Simulation summary

At the ωB97X-D3(BJ) level, the gas-phase formation of BF$_2$CH$_3$ and CH$_4$ from BF(CH$_3$)$_2$ and HF by protonolysis shows a newly formed B–F bond distance in product 1 of 1.33 Å, a Mayer bond order of the new B-F bond in the first product of 1.22, a charge on B in the first product from Hirshfeld population analysis of 0.34 e, a d(H–C) of the new bond in the second product of 1.10 Å and a Mayer bond order (MBO) of the newly formed H–C bond in the second product of 1.00.